Simulation summary

According to r²SCAN molecular dynamics, the recoil ejection of Al from the surface of initially bare NiAl(110), then modified (added Cl: 4.3 per nm²) (kick along the outward normal to the Al atom, which has 6 Al-Ni, 4 Al-Al and 1 Al-Cl bonds to the surface and lies 1.92 Å below the highest atom, 0.92 nm² cell at 0 K, one trajectory after a recoil of 9.264 eV) has a kinetic energy of Al along the surface normal at t = 62.24 fs of 2.42 eV, a kinetic energy of Al along the surface normal at t = 75.4 fs of 1.97 eV, a kinetic energy of Al along the surface normal at t = 89.4 fs of 1.58 eV, a kinetic energy of Al along the surface normal at t = 104.1 fs of 1.33 eV, a kinetic energy of Al along the surface normal at t = 121.49 fs of 1.11 eV and a kinetic energy of Al along the surface normal at t = 141.69 fs of 0.96 eV.
According to r²SCAN molecular dynamics, the recoil ejection of Al from the surface of clean Al(110) + 8.9 O/nm² (θ = 0° kick along the outward normal to Al, 15.51 eV, anchored by 2 Al-Al and 4 Al-O bonds, 0.49 Å below the highest atom, 0.90 nm² cell, 0 K, single trajectory) has a kinetic energy of Al along the surface normal at t = 5.2 fs of 14.06 eV, a kinetic energy of Al along the surface normal at t = 10.76 fs of 12.10 eV, a kinetic energy of Al along the surface normal at t = 15.73 fs of 10.32 eV, a kinetic energy of Al along the surface normal at t = 22.37 fs of 7.98 eV, a kinetic energy of Al along the surface normal at t = 29.88 fs of 6.28 eV and a kinetic energy of Al along the surface normal at t = 36.9 fs of 5.02 eV.